Calculated properties

According to HSE06 ΔSCF on r²SCAN+rVV10 geometries, a Zn atom (in CH3Zn; bonded to C, and to 2 O of the surface) of the adsorbed product of the step O-H* + ZnMe2 → O-ZnMe* + CH4 on hydroxylated wurtzite ZnO(0001) (5.6 bridging OH/nm²) (areal coverage of 0.92 per square nanometer) (remark: not checked against measurements; the slab has an unscreened polarization field; the product may have lower forms) has a core-level Zn 2p3/2 binding-energy shift (relative to Zn bonded to 2 C in gaseous ZnMe2) of -3.77 eV.